First-principles data

Task: estimate the DFT-PBEsol result for Ba2SrMgTe4 [P2/m] (remark: without LO-TO splitting).
Answer: highest-frequency Γ mode without LO–TO splitting 168 cm⁻¹

Q: What does PET-OMat-S (machine-learned potential) give for RbNa2P [Pmmn] (remark: without LO-TO splitting)?
A: The highest-frequency Γ mode without LO–TO splitting is 216 cm⁻¹.

Q: What does PET-OMAD-S (machine-learned potential) give for Pd2Si3 [P63/mmc] (remark: without LO-TO splitting)?
A: The highest-frequency Γ mode without LO–TO splitting is 337 cm⁻¹.

Q: What does PET-OMAD-S (machine-learned potential) give for Zr6AgSn [Pm-3] (remark: without LO-TO splitting)?
A: The highest-frequency Γ mode without LO–TO splitting is 209 cm⁻¹.

Q: What does r²SCAN+D3(BJ) give for C10H10Cl4N2Pt [C2/m] (remark: without LO-TO splitting)?
A: The highest-frequency Γ mode without LO–TO splitting is 3251 cm⁻¹.

Q: What does DFT-PBEsol give for TaCo4Ge5 [P4/mmm] (remark: without LO-TO splitting)?
A: The highest-frequency Γ mode without LO–TO splitting is 241 cm⁻¹.

Task: estimate the PET-OMat-S (machine-learned potential) result for HfWN [P4/nmm] (remark: without LO-TO splitting).
Answer: highest-frequency Γ mode without LO–TO splitting 550 cm⁻¹

Task: estimate the MACE-MPA-0 (machine-learned potential) result for Cd2Sn3S3Se2 [R-3m] (remark: without LO-TO splitting).
Answer: highest-frequency Γ mode without LO–TO splitting 206 cm⁻¹

Task: estimate the PET-OMAD-S (machine-learned potential) result for SrScAuSe3 [P21/m] (remark: without LO-TO splitting).
Answer: highest-frequency Γ mode without LO–TO splitting 254 cm⁻¹

Q: What does MACE-MPA-0 (machine-learned potential) give for MgCdZn4O6 [P3] (remark: without LO-TO splitting)?
A: The highest-frequency Γ mode without LO–TO splitting is 529 cm⁻¹.

Task: estimate the DFT (r2SCAN) result for CrRu2ZnN [P4/mmm] (remark: without LO-TO splitting).
Answer: highest-frequency Γ mode without LO–TO splitting 545 cm⁻¹

Q: What does DFT-PBEsol give for Nb4Al3Mo2 [P-3m1] (remark: without LO-TO splitting)?
A: The highest-frequency Γ mode without LO–TO splitting is 329 cm⁻¹.